Calculated properties

Crystal	Space group	System	Theory	Remark	Result
InP	F-43m	Bi on P's site at the P core of the 90° Shockley partial, Burgers vector 1/6⟨112⟩, line along ⟨110⟩, glide plane (111), core structure: glide set, with the double-period reconstruction, one defect per 16.7 Å of line	r2SCAN	this method missed its lab check in Si	binding energy to the dislocation (positive if they attract, charge 0) 0.54 eV
Au (gold)	Fm3̄m	W on Au's site at the 1/2⟨110⟩ edge dislocation, Burgers vector 1/2⟨110⟩, line along ⟨112⟩, glide plane (111), one defect per 10.0 Å of line	r²SCAN on PBEsol geometries	this method missed its lab check in other metals; only the best place tried, as it's hardly bound or is repelled	binding energy to the dislocation (positive if they attract) 0.01 eV
Si	Fd-3m	O on Si's site at the perfect 60° dislocation, Burgers vector 1/2⟨110⟩, line along ⟨110⟩, glide plane (111), core structure: glide set, with a 5/7 ring and its core atoms paired along the line, one defect per 15.4 Å of line	HSE06 on r²SCAN geometries	the same calculation in r2SCAN missed its lab check	binding energy to the dislocation (positive if they attract, charge 0) 3.12 eV
GaSb (gallium antimonide)	F4̄3m	O on Sb's site at the Ga core of the 90° Shockley partial, Burgers vector 1/6⟨112⟩, line along ⟨110⟩, glide plane (111), core structure: glide set, with the double-period reconstruction, one defect per 17.3 Å of line	dielectric-dependent r²SCAN hybrid on r²SCAN geometries	the same calculation in r2SCAN missed its lab check in Si; includes the potential of a charged line, which depends on the cell; an electronic state is unsure	binding energy to the dislocation (positive if they attract, Fermi level at mid-gap, charge +1 at the core and -1 in the bulk) 1.09 eV
Ge (germanium)	Fd3̄m	Mn on Ge's site at the 90° Shockley partial, Burgers vector 1/6⟨112⟩, line along ⟨110⟩, glide plane (111), core structure: glide set, with the double-period reconstruction, one defect per 16.1 Å of line	r2SCAN	this method missed its lab check in Si	binding energy to the dislocation (positive if they attract, Fermi level at mid-gap, charge -1 at the core and -2 in the bulk) 1.10 eV; binding energy to the dislocation (positive if they attract, charge -1) 0.98 eV
SiC (silicon carbide)	F4̄3m	N on C's site at the C core of the 90° Shockley partial, Burgers vector 1/6⟨112⟩, line along ⟨110⟩, glide plane (111), core structure: glide set, with the double-period reconstruction, one defect per 12.3 Å of line	HSE06 on r²SCAN geometries	the same calculation in r2SCAN missed its lab check in Si	binding energy to the dislocation (positive if they attract, Fermi level 0.55 eV above the valence band) 0.48 eV; binding energy to the dislocation (positive if they attract, Fermi level 2.23 eV above the valence band) 1.14 eV
W (tungsten)	Im3̄m	Ar on W's site at the 1/2⟨111⟩ screw dislocation, Burgers vector 1/2⟨111⟩, line along ⟨111⟩, one defect per 8.2 Å of line	PBEsol	the same calculation in r2SCAN missed its lab check	binding energy to the dislocation (positive if they attract) 1.47 eV
AlSb (aluminum antimonide)	F4̄3m	C on Sb's site at the Sb core of the 30° Shockley partial, Burgers vector 1/6⟨112⟩, line along ⟨110⟩, glide plane (111), core structure: glide set, with its core atoms paired along the line, one defect per 17.5 Å of line	HSE06 on r²SCAN geometries	the same calculation in r2SCAN missed its lab check in Si; includes the potential of a charged line, which depends on the cell	binding energy to the dislocation (positive if they attract, Fermi level 0.14 eV above the valence band) 0.75 eV; binding energy to the dislocation (positive if they attract, Fermi level 1.01 eV above the valence band) 0.75 eV
GaAs (gallium(III) arsenide)	F4̄3m	interstitial F at the As core of the 30° Shockley partial, Burgers vector 1/6⟨112⟩, line along ⟨110⟩, glide plane (111), core structure: glide set, with its core atoms paired along the line, one defect per 16.0 Å of line	HSE06 on r²SCAN geometries	the same calculation in r2SCAN missed its lab check in Si; includes the potential of a charged line, which depends on the cell	binding energy to the dislocation (positive if they attract, charge -1) 1.17 eV
AlAs	F-43m	Mn on Al's site at the As core of the 90° Shockley partial, Burgers vector 1/6⟨112⟩, line along ⟨110⟩, glide plane (111), core structure: glide set, with the double-period reconstruction, one defect per 16.1 Å of line	r2SCAN	this method missed its lab check in Si; includes the potential of a charged line, which depends on the cell	binding energy to the dislocation (positive if they attract, Fermi level 0.78 eV above the valence band) 0.81 eV; binding energy to the dislocation (positive if they attract, Fermi level 1.18 eV above the valence band) 0.81 eV
GaP (gallium(III) phosphide)	F4̄3m	Si on Ga's site at the Ga core of the 30° Shockley partial, Burgers vector 1/6⟨112⟩, line along ⟨110⟩, glide plane (111), core structure: glide set, with its core atoms paired along the line, one defect per 15.4 Å of line	HSE06 on r²SCAN geometries	the same calculation in r2SCAN missed its lab check in Si; includes the potential of a charged line, which depends on the cell	binding energy to the dislocation (positive if they attract, Fermi level 0.71 eV above the valence band) 0.71 eV; binding energy to the dislocation (positive if they attract, Fermi level 1.96 eV above the valence band) 0.71 eV
GaN (gallium(III) nitride)	P6₃mc	interstitial O at the perfect basal screw dislocation, Burgers vector 1/3⟨11-20⟩, line along ⟨11-20⟩, core structure: shuffle set, in the middle of a six-membered ring, one defect per 12.7 Å of line	r2SCAN	this method missed its lab check in Si; the core shifts or is rebuilt, so it depends on the defects' spacing	binding energy to the dislocation (positive if they attract, Fermi level 0.16 eV above the valence band) 2.80 eV; binding energy to the dislocation (positive if they attract, Fermi level 2.15 eV above the valence band) 3.78 eV